{"formula": "In8As7Sb", "sg": "P-4m2", "xc": "r2SCAN meta-GGA", "average volume per atom [A^3/atom]": 29.3}
{"formula": "sodium sulfhydrate", "sg": "P4/nmm, no. 129", "xc": "DFT-LDA", "onset of the high-absorption region (α ≥ 10/μm) [eV]": 4.584, "power reflection coefficient at 589 nm [%]": 12.04, "refractive index n (λ = 589 nm)": 2.063, "optical extinction coefficient at a wavelength of 589 nm": 0.000, "refractive index n (λ = 193 nm)": 2.218, "optical extinction coefficient at a wavelength of 193 nm": 1.501}